Within r²SCAN+rVV10//rev-vdW-DF2, the ALD surface step Cu(CH3CH(CH2)CH3)* → Cu* + CH3CH(CH2)CH3* on the Al-terminated θ-CuAl2(001) slab (remark: the same calculation in rev-vdW-DF2 missed its lab check) is found to have a transition-state energy relative to the adsorbed reactant of 0.58 eV.
Within rev-vdW-DF2, the reaction Nb(N(CH3)2)* → Nb(CH3NCH2)* + H* on Si-terminated NbSi2(10-12) (remark: this method missed its lab check; the barrier may be too low, as DFT didn't follow the whole path) is found to have a transition-state energy relative to the adsorbed reactant of 1.00 eV.
MoOCl2(a) → MoOCl(a) + Cl(a) on the Mo(111) facet was studied in r²SCAN+rVV10//rev-vdW-DF2 (remark: the same calculation in rev-vdW-DF2 missed its lab check), where its transition-state energy relative to the adsorbed reactant equals 0.32 eV.
AlHCl* → AlH* + Cl* on Al/Ni-terminated NiAl(110) was studied in optB88-vdW//rev-vdW-DF2 (remark: the same calculation in rev-vdW-DF2 missed its lab check; the saddle has no imaginary mode on a rigid slab), where its transition-state energy relative to the adsorbed reactant equals 0.60 eV.
the carbon-depositing step CCHCHC* → CHCHC* + C* on the (111) face of rhodium was studied in rev-vdW-DF2 (remark: this method missed its lab check), where its transition-state energy relative to the adsorbed reactant equals 1.53 eV.
Within optB88-vdW//rev-vdW-DF2, the step Al(Me-amd)Cl2_ads → Al(Me-amd)Cl_ads + Cl_ads over Al/Co-terminated CoAl(110) (Me-amd: N,N'-dimethylacetamidinate) (remark: the same calculation in rev-vdW-DF2 missed its lab check; close to its periodic image, so may depend on the cell's size) is found to have a transition-state energy relative to the adsorbed reactant of 0.23 eV and a transition-state energy relative to the gas-phase reactant of -1.78 eV.
the reaction CHC(O)CHCCHC* → CCHCCHCO* + CH* on Ru(0001) was studied in r²SCAN+rVV10//rev-vdW-DF2 (remark: the same calculation in rev-vdW-DF2 missed its lab check), where its transition-state energy relative to the adsorbed reactant equals 0.38 eV.
Within r²SCAN+rVV10//rev-vdW-DF2, loss of one Cl atom from adsorbed TaCl2 to the surface, forming TaCl* and Cl*, on Al-terminated Al3Ta(110) (remark: the same calculation in rev-vdW-DF2 missed its lab check) is found to have a transition-state energy relative to the adsorbed reactant of 0.75 eV.
the reaction CH2NH2* → CHNH2* + H* on Si-terminated ZrSi2(021) (axes c < a < b) was studied in RPBE//rev-vdW-DF2, where its transition-state energy relative to the adsorbed reactant equals 1.36 eV.
N2H4* → NH2NH* + H* on Hf/N-terminated HfN(100) was studied in r²SCAN+rVV10//rev-vdW-DF2 (remark: the same calculation in rev-vdW-DF2 missed its lab check; the program warned about an electronic state; the barrier may be too low, as DFT didn't follow the whole path), where its transition-state energy relative to the adsorbed reactant equals 0.65 eV.
Within optB88-vdW//rev-vdW-DF2, loss of one F atom from adsorbed SiF2I to the surface, forming SiFI* and F*, on Si-terminated CoSi2(111) (remark: the same calculation in rev-vdW-DF2 missed its lab check) is found to have a transition-state energy relative to the adsorbed reactant of 0.56 eV.
Within RPBE//rev-vdW-DF2, loss of one F atom from adsorbed Al(C2H5)F2 to the surface, forming Al(C2H5)F* and F*, on Al-terminated RuAl(100) is found to have a transition-state energy relative to the adsorbed reactant of 0.93 eV and a transition-state energy relative to the gas-phase reactant of -0.77 eV.
the reaction cyclo[CCCH2CCHCHCHCH]* → CH2CCHCHCHCHCC* on Si-terminated PtSi(011) (axes b < a < c) was studied in optB88-vdW//rev-vdW-DF2 (remark: the same calculation in rev-vdW-DF2 missed its lab check), where its transition-state energy relative to the adsorbed reactant equals 0.45 eV.
the reaction MoH2* → MoH* + H* on Si-terminated hexagonal MoSi2(10-11) was studied in optB88-vdW//rev-vdW-DF2 (remark: the same calculation in rev-vdW-DF2 missed its lab check; the surface itself rearranges; an adsorbed atom has sunk below the surface; the barrier may be far too high, as the path may not begin at the reactant's lowest pose), where its transition-state energy relative to the adsorbed reactant equals 0.40 eV.
the reaction Ta(CH3C(CH2)(CH3)N)* → Ta* + CH3C(CH2)(CH3)N* on N-terminated ε-TaN(10-11) was studied in RPBE//rev-vdW-DF2, where its transition-state energy relative to the adsorbed reactant equals 1.38 eV.
CH3O* → CH3* + O* on N/Ti-terminated TiN(100) was studied in optB88-vdW//rev-vdW-DF2 (remark: the same calculation in rev-vdW-DF2 missed its lab check; a structure isn't fully relaxed), where its transition-state energy relative to the adsorbed reactant equals 1.98 eV.
the reaction CH3N(CH)CHCH(O)N(CH3)CH3* → CH3N(C)CHCH(O)N(CH3)CH3* + H* on Co(0001) was studied in r²SCAN+rVV10//rev-vdW-DF2 (remark: the same calculation in rev-vdW-DF2 missed its lab check), where its transition-state energy relative to the adsorbed reactant equals 0.62 eV.
Within r²SCAN+rVV10//rev-vdW-DF2, the reaction AlH2Cl* → AlHCl* + H* on Al/Ir-terminated IrAl(110) (remark: the same calculation in rev-vdW-DF2 missed its lab check; a bond is so stretched that an adsorbate may be little more than its pieces) is found to have a transition-state energy relative to the adsorbed reactant of 0.13 eV.
the formation of Ir(acac)* and CH3C(O)CC(CH3)O* from the adsorbed acetylacetonato complex Ir(CH3C(O)CC(CH3)O)(acac) on Ir(211) (acac: acetylacetonate) was studied in optB88-vdW//rev-vdW-DF2 (remark: the same calculation in rev-vdW-DF2 missed its lab check), where its transition-state energy relative to the adsorbed reactant equals 0.86 eV.
Within optB88-vdW//rev-vdW-DF2, cleavage of hydrogen from surface-bound SiHCl2, with SiCl2 and H both staying adsorbed, on C54-TiSi2(111) terminated by silicon (remark: the same calculation in rev-vdW-DF2 missed its lab check) is found to have a transition-state energy relative to the adsorbed reactant of 0.36 eV.
the reaction Ni(CO)* → Ni* + CO* on Ni-terminated δ-Ni2Si(100) (axes b < a < c) was studied in optB88-vdW//rev-vdW-DF2 (remark: the same calculation in rev-vdW-DF2 missed its lab check), where its transition-state energy relative to the adsorbed reactant equals 0.52 eV.
SiFI(a) → SiI(a) + F(a) on the Si-terminated (112) face of the tetragonal polymorph of WSi2 was studied in r²SCAN+rVV10//rev-vdW-DF2 (remark: the same calculation in rev-vdW-DF2 missed its lab check), where its transition-state energy relative to the adsorbed reactant equals 0.83 eV.
Within rev-vdW-DF2, the reaction HCHO* → CH2* + O* on Al-terminated γ-TiAl(110) (remark: this method missed its lab check; a structure isn't fully relaxed) is found to have a transition-state energy relative to the adsorbed reactant of 0.68 eV and a transition-state energy relative to the gas-phase reactant of -1.47 eV.
the cleavage of one H atom from adsorbed CH2NC to form CHNC* and H* on the Sc/Si termination of ScSi(010) (axes chosen so that c < a < b) was studied in r²SCAN+rVV10//rev-vdW-DF2 (remark: the same calculation in rev-vdW-DF2 missed its lab check), where its transition-state energy relative to the adsorbed reactant equals 1.16 eV.